Relaxed structures from a DFT study of S on O's site in MgZnO2 (Pmc21)

They can include metastable forms and reference structures, such as a clean host or a free molecule. Learned potentials proposed many of the starting structures, and made any amorphous part.

A periodic cell (Mg16O31SZn16), relaxed in r2SCAN:
64
Lattice="-6.5291 5.614 5.1527 -6.5291 5.614 -5.1527 -6.5291 -5.614 5.1527" pbc="T T T"
Mg -6.531 4.319 -2.743
Mg -9.773 4.671 -2.563
O -8.19 3.668 -1.995
O -4.871 3.668 -1.994
O -9.857 6.546 -1.984
Mg -9.768 0.948 -0.008
Mg -3.292 0.948 -0.007
Mg -6.53 0.951 -0.033
Zn -11.418 3.804 -0.016
Zn -8.124 3.755 -0.008
Zn -4.938 3.756 -0.008
Mg -9.774 6.595 -0.019
Zn -11.368 9.331 -0.024
Mg -13.058 0.969 0.061
O -11.381 1.905 0.509
O -13.06 10.255 0.476
O -8.145 1.86 0.567
O -4.915 1.86 0.567
O -13.06 4.703 0.619
O -9.762 4.723 0.57
O -11.424 7.459 0.585
O -6.531 4.652 0.743
Mg -6.529 -0.937 2.543
Zn -8.117 1.866 2.546
Zn -4.942 1.866 2.546
Zn -14.883 1.988 2.485
Zn -11.233 1.99 2.484
Mg -9.754 4.689 2.533
Mg -9.817 -0.943 2.59
Mg -13.059 4.63 2.585
Zn -14.72 7.405 2.566
Zn -11.397 7.405 2.567
Mg -6.529 4.633 2.712
O -8.159 -1.803 3.161
O -4.9 -1.804 3.162
S -13.057 0.916 3.184
O -9.731 0.933 3.169
O -6.53 0.91 3.189
O -8.187 3.731 3.158
O -4.873 3.73 3.159
O -14.746 3.824 3.159
O -11.372 3.824 3.159
O -16.34 6.51 3.194
O -13.059 6.509 3.157
O -9.777 6.51 3.196
Zn -8.172 -1.811 5.136
Mg -9.816 0.981 5.133
Zn -14.701 3.744 5.148
Zn -11.419 3.743 5.148
Zn -8.223 3.717 5.128
Mg -6.53 0.952 5.153
Mg -13.059 0.96 5.559
O -8.206 -3.71 5.662
O -9.828 -0.891 5.722
O -8.165 1.846 5.737
O -13.06 4.699 5.725
O -14.735 1.904 5.836
O -11.384 1.904 5.838
O -16.326 4.708 5.776
O -9.792 4.708 5.776
Mg -9.836 -0.926 7.686
Zn -14.717 1.919 7.826
Zn -11.401 1.918 7.827
O -13.06 0.935 8.339

A periodic cell (Mg16O31SZn16, charge +2), relaxed in r2SCAN:
64
Lattice="-6.5291 5.614 5.1527 -6.5291 5.614 -5.1527 -6.5291 -5.614 5.1527" pbc="T T T"
Mg -6.529 4.178 -2.991
O -8.201 3.644 -2.142
O -4.857 3.644 -2.142
O -9.877 6.533 -1.973
O -6.529 5.176 -0.276
Zn -8.225 3.764 -0.189
Zn -4.833 3.763 -0.189
Mg -6.529 0.974 -0.002
Mg -9.788 6.584 -0.009
Zn -11.22 9.284 -0.019
Mg -9.764 0.982 0.058
Mg -3.293 0.982 0.058
Zn -11.42 3.795 0.065
O -13.058 10.291 0.242
O -8.128 1.967 0.546
O -4.929 1.966 0.545
O -11.431 1.877 0.636
O -13.058 4.71 0.636
O -9.735 4.717 0.586
O -11.438 7.46 0.593
Zn -8.111 1.879 2.531
Zn -4.947 1.879 2.531
Mg -9.772 -0.942 2.574
Mg -6.529 -0.945 2.602
Mg -3.286 -0.942 2.574
Zn -14.855 1.909 2.609
Zn -11.262 1.909 2.609
Mg -13.058 4.629 2.594
Mg -9.78 4.655 2.551
Zn -14.709 7.338 2.57
Zn -11.407 7.339 2.57
O -8.159 -1.822 3.244
O -4.899 -1.821 3.244
O -9.711 0.918 3.18
O -6.529 0.927 3.166
O -14.707 3.749 3.167
O -11.409 3.749 3.167
O -8.201 3.727 3.156
O -4.858 3.727 3.156
O -13.058 6.491 3.191
Mg -6.529 4.615 3.317
O -16.317 6.473 3.258
O -9.8 6.473 3.258
S -13.058 0.578 3.456
Mg -6.529 -4.555 5.114
Mg -6.529 0.946 5.128
Mg -9.799 0.97 5.144
Zn -8.367 3.67 5.133
Zn -8.167 -1.82 5.218
Zn -14.664 3.78 5.154
Zn -11.452 3.779 5.153
O -9.852 -0.897 5.739
O -8.149 1.846 5.746
O -8.156 -3.737 5.789
O -16.282 4.736 5.777
O -13.058 4.723 5.781
O -9.835 4.735 5.777
O -14.787 1.951 5.868
O -11.33 1.951 5.868
Mg -13.058 1.144 6.055
Mg -9.808 -0.959 7.705
Zn -14.866 1.965 7.855
Zn -11.251 1.965 7.854
O -13.059 0.944 8.145

A periodic cell (Mg16O31SZn16, charge +4), relaxed in r2SCAN:
64
Lattice="-6.5291 5.614 5.1527 -6.5291 5.614 -5.1527 -6.5291 -5.614 5.1527" pbc="T T T"
Mg -6.512 4.262 -2.719
Mg -9.726 4.686 -2.513
O -8.159 3.727 -1.964
O -4.857 3.712 -1.991
O -9.765 6.529 -1.916
Mg -9.62 0.851 -0.189
Mg -6.528 1.004 0.01
Mg -3.245 0.956 0.024
Zn -8.17 3.748 0.012
Zn -4.911 3.697 -0.013
Zn -11.448 3.837 -0.036
Mg -13.043 6.59 -0.002
Mg -9.808 6.556 0.048
Zn -11.374 9.323 -0.023
O -11.385 1.801 0.228
O -4.869 1.825 0.614
O -8.174 1.869 0.566
O -6.523 4.638 0.638
O -13.056 4.699 0.606
O -9.829 4.661 0.629
O -11.43 7.477 0.627
O -13.041 10.319 0.563
Zn -11.007 1.383 2.006
Zn -8.068 1.843 2.524
Zn -15.027 2.077 2.477
Mg -13.217 4.797 2.536
Zn -14.703 7.486 2.52
Mg -9.729 -1.097 2.554
Mg -6.606 -0.928 2.622
Zn -4.902 1.824 2.588
Mg -6.546 4.465 2.614
Mg -9.808 4.595 2.579
Zn -11.412 7.42 2.589
O -16.335 6.528 3.027
O -4.905 -1.812 3.057
O -9.638 0.783 3.095
O -14.781 3.838 3.142
O -8.131 -1.944 3.22
O -6.504 0.913 3.201
O -8.222 3.689 3.175
O -4.885 3.697 3.172
O -9.841 6.42 3.232
O -13.086 6.587 3.2
O -11.63 3.707 3.309
S -12.281 2.274 3.663
Mg -6.595 -4.722 5
Mg -9.706 0.882 5.037
O -11.562 1.881 5.061
Zn -14.734 3.709 5.128
Zn -8.15 3.702 5.13
Zn -8.162 -1.856 5.173
Zn -11.427 4.084 5.566
O -9.822 -0.934 5.699
O -8.176 1.849 5.715
O -8.109 -3.772 5.763
O -14.742 1.878 5.81
O -16.33 4.704 5.754
O -13.154 4.722 5.788
O -9.709 4.703 5.814
Mg -13.115 0.914 6
Mg -9.895 -0.942 7.639
Zn -14.873 1.869 7.792
O -13.054 0.876 8.079
Zn -11.399 1.919 8.205

A periodic cell (Mg16O31SZn16, charge +1, atomic moments summing to 0.9 μB), relaxed in r2SCAN:
64
Lattice="-6.5291 5.614 5.1527 -6.5291 5.614 -5.1527 -6.5291 -5.614 5.1527" pbc="T T T"
Mg -6.528 4.333 -2.751
Mg -9.772 4.659 -2.566
O -8.18 3.678 -1.996
O -4.877 3.677 -1.996
O -9.805 6.555 -1.985
Mg -9.773 0.945 -0.002
Mg -3.285 0.945 -0.002
Mg -6.529 0.954 -0.016
Zn -8.127 3.745 -0.007
Zn -4.932 3.745 -0.007
Zn -11.422 3.816 -0.003
Mg -13.058 6.568 0.007
Mg -9.775 6.59 0.001
Zn -11.366 9.33 -0.016
O -11.405 1.901 0.519
O -13.058 10.272 0.469
O -8.155 1.856 0.587
O -4.903 1.856 0.587
O -13.059 4.705 0.627
O -9.761 4.713 0.576
O -11.424 7.463 0.587
O -6.53 4.622 0.744
Mg -6.529 -0.941 2.546
Zn -14.873 2.018 2.466
Zn -11.244 2.018 2.465
Mg -9.753 4.691 2.542
Mg -9.814 -0.955 2.586
Zn -8.134 1.863 2.553
Zn -4.924 1.863 2.553
Mg -13.059 4.662 2.593
Zn -14.711 7.412 2.569
Zn -11.405 7.412 2.57
Mg -6.529 4.596 2.709
O -8.159 -1.799 3.179
O -4.899 -1.799 3.178
O -9.782 0.942 3.167
O -6.529 0.924 3.181
O -8.195 3.715 3.171
O -4.863 3.715 3.171
O -14.734 3.814 3.158
O -11.383 3.814 3.158
O -16.331 6.518 3.201
O -13.058 6.53 3.174
O -9.785 6.518 3.201
S -13.06 0.934 3.275
Mg -6.529 -4.649 5.126
Zn -8.221 3.716 5.138
Zn -8.166 -1.8 5.15
Mg -9.813 0.975 5.154
Zn -14.697 3.75 5.153
Zn -11.419 3.75 5.153
O -8.181 -3.714 5.673
O -9.827 -0.901 5.728
Mg -13.059 0.953 5.712
O -8.164 1.848 5.74
O -13.058 4.696 5.73
O -14.742 1.913 5.841
O -11.375 1.913 5.841
O -16.325 4.705 5.776
O -9.791 4.704 5.776
Mg -9.834 -0.922 7.695
Zn -14.752 1.941 7.828
Zn -11.365 1.941 7.827
O -13.058 0.936 8.245

A periodic cell (Mg16O31SZn16, charge +3, atomic moments summing to 0.8 μB), relaxed in r2SCAN with forces of up to 0.15 eV/Å left:
64
Lattice="-6.5291 5.614 5.1527 -6.5291 5.614 -5.1527 -6.5291 -5.614 5.1527" pbc="T T T"
Mg -6.529 4.098 -3.024
O -8.193 3.648 -2.119
O -4.866 3.648 -2.119
O -9.836 6.529 -1.961
O -6.529 5.251 -0.334
Zn -8.296 3.698 -0.186
Zn -4.761 3.697 -0.186
Mg -6.529 0.967 0.004
Mg -9.786 6.583 0.018
Zn -11.219 9.282 -0.03
Mg -9.776 0.961 0.052
Mg -3.282 0.96 0.052
Zn -11.438 3.794 0.065
O -13.058 10.281 0.236
O -11.435 1.874 0.64
O -8.141 1.935 0.571
O -4.917 1.934 0.57
O -13.058 4.714 0.648
O -9.742 4.709 0.59
O -11.438 7.464 0.6
Zn -8.118 1.86 2.546
Zn -4.94 1.86 2.545
Mg -9.777 -0.955 2.573
Mg -6.529 -0.958 2.603
Mg -3.281 -0.956 2.573
Zn -14.884 1.962 2.582
Zn -11.232 1.962 2.581
Mg -13.058 4.647 2.606
Mg -9.774 4.663 2.557
Zn -14.713 7.335 2.573
Zn -11.404 7.336 2.573
O -8.206 3.706 3.147
O -4.852 3.706 3.147
O -8.163 -1.817 3.25
O -4.895 -1.817 3.25
O -9.751 0.916 3.192
O -6.529 0.923 3.172
O -14.707 3.761 3.176
O -11.41 3.761 3.176
O -13.058 6.509 3.198
Mg -6.529 4.594 3.315
O -16.323 6.481 3.255
O -9.795 6.481 3.255
S -13.058 0.532 3.434
Mg -6.529 -4.566 5.104
Mg -6.529 0.949 5.144
Zn -8.368 3.668 5.122
Zn -8.149 -1.82 5.218
Mg -9.802 0.969 5.171
Zn -14.663 3.785 5.167
Zn -11.454 3.785 5.167
O -9.846 -0.905 5.743
O -8.152 -3.741 5.793
O -8.15 1.85 5.752
O -16.289 4.725 5.782
O -13.058 4.721 5.787
O -9.828 4.725 5.782
O -14.78 1.951 5.862
O -11.337 1.951 5.862
Mg -13.059 1.158 6.086
Mg -9.814 -0.95 7.71
Zn -14.861 1.972 7.856
Zn -11.257 1.972 7.856
O -13.059 0.931 8.147

A periodic cell (Mg16O31SZn16), relaxed in r2SCAN:
64
Lattice="-6.5291 5.614 5.1527 -6.5291 5.614 -5.1527 -6.5291 -5.614 5.1527" pbc="T T T"
Mg -9.766 4.685 -2.595
Mg -6.532 4.671 -2.565
O -8.165 3.754 -1.985
O -4.894 3.757 -2.019
O -9.782 6.549 -1.987
Mg -9.542 0.797 -0.14
Zn -11.423 4.008 -0.1
Mg -6.475 0.966 -0.011
Mg -3.313 0.966 -0.011
Zn -8.188 3.738 0
Zn -4.894 3.742 -0.034
Mg -9.775 6.638 -0.027
Zn -11.423 9.393 0.014
S -11.423 1.908 0.619
O -8.093 1.853 0.579
O -4.894 1.88 0.599
O -6.527 4.649 0.591
O -13.089 4.792 0.593
O -9.757 4.792 0.593
O -11.423 7.494 0.569
O -13.106 10.249 0.61
Mg -6.531 4.59 2.538
Zn -11.423 7.489 2.55
Mg -9.784 -0.944 2.588
Mg -6.55 -0.929 2.557
Zn -14.647 1.848 2.564
Zn -8.199 1.848 2.564
Zn -4.894 1.867 2.58
Mg -13.037 4.664 2.562
Mg -9.809 4.664 2.562
Zn -14.65 7.502 2.56
Zn -11.423 1.864 2.861
O -4.894 -1.811 3.085
O -14.662 3.741 3.138
O -8.183 3.741 3.138
O -16.276 6.479 3.075
O -8.151 -1.86 3.166
O -6.534 0.935 3.166
O -4.893 3.75 3.178
O -13.042 6.534 3.18
O -9.804 6.534 3.18
O -13.086 0.889 3.292
O -9.759 0.889 3.292
O -11.423 3.8 3.251
Mg -6.773 -4.817 5.014
Mg -6.542 1.024 5.126
Zn -14.636 3.716 5.121
Zn -8.21 3.716 5.121
Zn -8.129 -1.876 5.151
Zn -11.422 3.755 5.228
Mg -13.063 0.924 5.253
Mg -9.783 0.925 5.253
O -8.223 -3.761 5.731
O -9.79 -0.965 5.743
O -14.681 1.873 5.745
O -8.165 1.874 5.745
O -11.423 1.859 5.779
O -16.269 4.636 5.763
O -13.066 4.724 5.752
O -9.78 4.725 5.753
Mg -9.785 -1.025 7.69
Zn -14.725 1.887 7.713
Zn -11.422 1.864 7.802
O -13.098 0.865 8.228

A periodic cell (Mg16O31SZn16, charge +2), relaxed in r2SCAN with forces of up to 0.12 eV/Å left:
64
Lattice="-6.5291 5.614 5.1527 -6.5291 5.614 -5.1527 -6.5291 -5.614 5.1527" pbc="T T T"
Mg -6.536 4.611 -2.563
Mg -9.699 4.716 -2.585
O -8.155 3.709 -1.985
O -4.896 3.746 -1.969
O -9.803 6.563 -1.988
Zn -11.426 4.168 -0.318
Mg -9.578 0.894 -0.013
Mg -6.473 0.949 -0.034
Mg -3.32 0.949 -0.034
Zn -8.132 3.741 -0.015
Zn -4.896 3.751 0.026
Mg -9.789 6.691 -0.036
Zn -11.426 9.387 0.029
O -13.103 4.806 0.458
O -9.748 4.805 0.457
O -8.067 1.871 0.593
O -4.896 1.869 0.572
O -11.425 7.517 0.603
O -13.077 10.32 0.619
O -6.531 4.653 0.679
S -11.426 2.295 0.978
O -11.425 3.328 2.377
Mg -13.099 4.634 2.407
Mg -9.752 4.634 2.406
Zn -4.897 1.882 2.542
Mg -9.786 -1.002 2.587
Mg -6.624 -0.898 2.568
Zn -14.702 1.87 2.571
Zn -8.15 1.869 2.572
Mg -16.324 4.61 2.628
Mg -6.527 4.609 2.629
Zn -14.633 7.455 2.611
Zn -11.425 7.481 2.574
O -4.896 -1.835 2.911
O -8.168 -1.904 3.167
O -6.519 0.949 3.165
O -14.644 3.744 3.159
O -8.207 3.743 3.159
O -4.896 3.738 3.212
O -13.016 6.439 3.155
O -9.833 6.438 3.155
O -16.331 6.527 3.196
O -13.177 0.83 3.317
O -9.676 0.831 3.317
Zn -11.426 1.522 3.351
Mg -6.745 -4.72 5.141
Zn -8.19 -1.873 5.136
Mg -6.533 1.078 5.117
Zn -14.679 3.742 5.138
Zn -8.173 3.742 5.138
Mg -13.176 0.882 5.296
Mg -9.676 0.883 5.296
O -11.426 1.813 5.597
O -8.254 -3.743 5.746
Zn -11.426 3.745 5.67
O -13.068 4.703 5.74
O -9.784 4.702 5.739
O -9.79 -0.961 5.83
O -14.71 1.911 5.8
O -8.142 1.911 5.8
O -16.305 4.706 5.77
Zn -14.747 1.842 7.764
Zn -11.425 1.814 7.759
O -13.049 0.913 8.349

A periodic cell (Mg16O31SZn16, charge +1, atomic moments summing to 0.8 μB), relaxed in r2SCAN with forces of up to 0.11 eV/Å left:
64
Lattice="-6.5291 5.614 5.1527 -6.5291 5.614 -5.1527 -6.5291 -5.614 5.1527" pbc="T T T"
Mg -6.53 4.66 -2.576
O -8.167 3.758 -1.992
O -4.891 3.763 -2.014
O -9.784 6.551 -1.987
Mg -9.503 0.781 -0.134
Zn -11.418 4.051 -0.106
Mg -6.466 0.971 -0.015
Mg -3.318 0.971 -0.014
Zn -8.172 3.747 -0.009
Zn -4.891 3.748 -0.034
Mg -9.774 6.638 -0.025
Zn -11.421 9.381 0.004
S -11.418 1.924 0.626
O -8.082 1.865 0.575
O -4.892 1.891 0.599
O -6.522 4.665 0.58
O -13.089 4.782 0.585
O -9.751 4.784 0.586
O -11.42 7.493 0.573
O -13.106 10.241 0.602
Mg -6.525 4.604 2.533
Zn -14.648 7.514 2.548
Zn -11.418 7.497 2.548
Mg -9.78 -0.954 2.577
Mg -6.543 -0.925 2.553
Mg -3.24 -0.925 2.552
Zn -14.678 1.865 2.551
Zn -8.164 1.865 2.551
Zn -4.892 1.875 2.577
Mg -13.054 4.688 2.554
Mg -9.788 4.687 2.555
Zn -11.419 1.874 2.908
O -4.891 -1.828 3.102
O -14.664 3.748 3.139
O -8.177 3.748 3.138
O -16.279 6.502 3.088
O -8.145 -1.857 3.162
O -13.075 0.912 3.241
O -9.765 0.912 3.243
O -6.528 0.937 3.165
O -11.42 3.792 3.209
O -4.892 3.757 3.172
O -9.796 6.549 3.175
O -13.044 6.551 3.173
Mg -6.81 -4.835 5.018
Zn -8.139 -1.871 5.144
Mg -6.537 1.022 5.127
Zn -14.636 3.713 5.116
Zn -8.209 3.713 5.115
Mg -13.063 0.928 5.226
Mg -9.777 0.926 5.228
Zn -11.423 3.762 5.209
O -8.23 -3.751 5.728
O -9.789 -0.951 5.734
O -14.671 1.874 5.739
O -11.42 1.863 5.736
O -8.17 1.874 5.737
O -13.054 4.715 5.738
O -9.791 4.714 5.738
O -16.266 4.629 5.755
Mg -9.787 -1.011 7.686
Zn -14.724 1.9 7.703
Zn -11.42 1.861 7.759
O -13.09 0.889 8.241

A periodic cell (Mg16O31SZn16, charge +2), relaxed in r2SCAN with forces of up to 0.12 eV/Å left:
64
Lattice="-6.5291 5.614 5.1527 -6.5291 5.614 -5.1527 -6.5291 -5.614 5.1527" pbc="T T T"
Mg -6.473 4.406 -2.603
Mg -9.772 4.645 -2.578
O -8.161 3.718 -1.999
O -4.83 3.674 -1.964
O -9.747 6.518 -1.99
Mg -9.704 0.886 -0.019
Mg -6.51 0.951 -0.011
Zn -8.144 3.727 -0.013
Zn -4.922 3.71 0.017
Zn -11.432 3.909 0.006
Mg -9.822 6.593 -0.02
Mg -3.275 0.914 0.093
Zn -11.39 9.32 0.051
O -11.404 1.88 0.3
O -8.138 1.849 0.563
O -4.892 1.835 0.62
O -13.089 4.718 0.602
O -9.752 4.724 0.582
O -11.47 7.443 0.614
O -13.074 10.314 0.606
O -6.538 4.569 0.768
Zn -11.12 2.059 2.24
Mg -6.537 -0.924 2.545
Zn -8.073 1.876 2.536
Mg -9.706 4.715 2.549
Zn -14.701 7.446 2.548
Mg -9.792 -0.954 2.572
Zn -4.88 1.842 2.59
Zn -14.791 2.016 2.611
Mg -13.064 4.691 2.552
Zn -11.411 7.408 2.595
Mg -6.493 4.473 2.729
O -9.727 0.945 3.038
O -11.366 3.836 3.019
O -4.909 -1.8 3.146
O -8.145 -1.789 3.223
O -6.499 0.918 3.193
O -8.18 3.72 3.22
O -4.821 3.702 3.233
O -14.714 3.855 3.168
O -16.337 6.522 3.153
O -13.075 6.538 3.179
O -9.796 6.503 3.29
S -12.751 1.129 3.532
O -11.832 1.659 4.925
Mg -9.853 0.926 4.989
Zn -11.47 3.819 4.978
Mg -6.577 -4.687 5.104
Zn -14.702 3.736 5.15
Zn -8.19 -1.841 5.199
Mg -6.59 0.974 5.155
Zn -8.206 3.713 5.187
O -9.846 -0.883 5.723
O -8.278 1.826 5.721
O -13.05 4.665 5.723
O -8.142 -3.763 5.794
O -9.865 4.613 5.761
O -16.323 4.679 5.774
O -14.818 1.914 5.879
Mg -13.235 0.858 6.06
Mg -9.825 -0.934 7.685
Zn -14.881 2.001 7.864
O -13.073 0.895 8.153
Zn -11.397 1.931 8.275

A periodic cell (Mg40O79SZn40), relaxed in r2SCAN:
160
Lattice="13.0582 0 0 6.5291 5.614 -10.3053 6.5291 11.228 5.1527" pbc="T T T"
Mg 6.529 4.335 -7.864
Zn 8.368 7.621 -7.816
Zn 17.749 7.619 -7.813
Mg 9.786 4.668 -7.718
Mg 13.058 4.662 -7.718
Mg 16.33 4.669 -7.719
Zn 11.468 7.507 -7.731
Zn 14.645 7.507 -7.732
Mg 9.825 10.334 -7.72
Mg 13.056 10.296 -7.742
Mg 16.289 10.332 -7.72
Mg 19.585 10.273 -7.722
O 9.865 6.55 -7.123
O 13.057 6.531 -7.116
O 16.249 6.55 -7.123
S 6.53 6.556 -7.123
O 11.436 9.391 -7.141
O 14.677 9.39 -7.141
O 17.907 9.449 -7.128
O 21.265 9.451 -7.129
O 19.586 12.149 -7.114
O 13.056 12.162 -7.133
O 16.31 12.189 -7.118
O 22.86 12.191 -7.118
Zn 4.917 3.753 -5.155
Zn 8.14 3.751 -5.154
Mg 9.789 6.588 -5.152
Mg 13.057 6.575 -5.151
Mg 16.325 6.589 -5.151
Mg 13.058 12.182 -5.158
Zn 14.73 14.956 -5.189
Zn 24.445 14.954 -5.19
Zn 11.416 3.754 -5.149
Zn 14.702 3.756 -5.15
Zn 8.158 9.355 -5.143
Zn 11.419 9.363 -5.144
Zn 14.687 9.362 -5.144
Zn 17.949 9.355 -5.142
Mg 16.329 12.185 -5.147
Mg 19.587 12.182 -5.143
Mg 22.845 12.185 -5.147
Zn 17.96 14.972 -5.134
Zn 21.214 14.972 -5.136
Mg 6.529 6.572 -4.747
O 9.777 4.711 -4.56
O 13.058 4.704 -4.562
O 16.339 4.712 -4.56
O 11.429 7.482 -4.559
O 14.684 7.482 -4.559
O 11.425 13.082 -4.566
O 14.691 13.082 -4.566
O 17.957 13.089 -4.554
O 21.217 13.09 -4.554
O 13.058 15.864 -4.641
O 8.209 7.511 -4.461
O 17.907 7.51 -4.461
O 9.793 10.318 -4.538
O 13.055 10.313 -4.549
O 16.316 10.318 -4.538
O 19.584 10.31 -4.538
O 16.323 15.931 -4.545
O 19.588 15.932 -4.539
O 22.851 15.929 -4.546
O 6.529 4.642 -4.434
Zn 4.901 1.873 -2.585
Zn 8.166 1.872 -2.584
Mg 9.79 4.666 -2.587
Mg 13.057 4.669 -2.594
Mg 16.325 4.667 -2.587
Zn 11.427 7.485 -2.575
Zn 14.679 7.484 -2.575
Mg 9.786 10.262 -2.566
Mg 13.057 10.257 -2.578
Mg 16.33 10.261 -2.566
Mg 19.587 10.284 -2.563
Zn 11.394 13.023 -2.576
Zn 14.728 13.022 -2.576
Zn 17.965 13.103 -2.561
Zn 21.219 13.104 -2.561
Zn 11.435 1.873 -2.55
Zn 14.685 1.874 -2.549
Mg 6.529 4.605 -2.481
Zn 8.209 7.512 -2.486
Zn 17.907 7.511 -2.486
O 4.87 3.742 -1.96
O 8.188 3.741 -1.96
O 11.425 3.772 -2.013
O 14.69 3.774 -2.012
O 6.529 6.527 -2.012
O 13.054 6.534 -1.967
O 11.423 9.364 -1.984
O 14.692 9.364 -1.984
O 9.769 12.122 -1.955
O 13.06 12.127 -1.976
O 16.354 12.122 -1.956
O 19.591 12.152 -1.953
O 11.39 14.896 -1.99
O 14.726 14.896 -1.989
O 17.952 14.985 -1.986
O 21.222 14.986 -1.987
O 9.816 6.522 -1.943
O 16.297 6.525 -1.944
O 8.152 9.39 -1.947
O 17.963 9.389 -1.946
Mg 9.767 0.95 -0.029
Mg 3.293 0.951 -0.03
Mg 6.53 0.956 -0.006
Zn 4.877 3.749 0.021
Zn 8.179 3.748 0.02
Zn 11.419 3.784 -0.032
Zn 14.694 3.787 -0.032
Mg 6.529 6.583 -0.02
Mg 9.802 6.584 0.02
Mg 13.057 6.578 0.006
Mg 16.314 6.585 0.018
Zn 8.156 9.395 0.041
Zn 11.434 9.361 0.005
Zn 14.689 9.361 0.005
Zn 17.964 9.394 0.042
Mg 9.792 12.192 0.016
Mg 13.06 12.182 -0.001
Mg 16.329 12.192 0.015
Mg 19.59 12.206 0.02
Mg 13.059 0.967 0.082
O 1.689 1.902 0.52
O 11.372 1.9 0.522
O 4.908 1.867 0.587
O 8.152 1.866 0.587
O 3.264 4.72 0.62
O 6.528 4.71 0.584
O 9.792 4.718 0.621
O 13.056 4.705 0.606
O 8.156 7.489 0.572
O 11.431 7.484 0.605
O 14.685 7.484 0.603
O 17.961 7.488 0.572
O 9.809 10.317 0.606
O 13.061 10.314 0.611
O 16.312 10.318 0.606
O 19.589 10.341 0.647
O 11.432 13.091 0.584
O 14.689 13.089 0.585
O 17.955 13.103 0.606
O 21.225 13.105 0.606
Zn 4.902 7.504 2.565
Zn 8.151 7.502 2.564
Zn 11.435 7.496 2.594
Zn 14.678 7.496 2.591
Mg 6.53 10.306 2.624
Mg 9.81 10.275 2.567
Mg 13.058 10.281 2.582
Mg 16.307 10.275 2.568
O 8.174 9.379 3.14
O 17.944 9.38 3.139
O 11.432 9.377 3.181
O 14.684 9.377 3.179
O 9.803 12.142 3.16
O 16.319 12.14 3.162
O 13.061 12.154 3.178
O 19.589 12.168 3.237
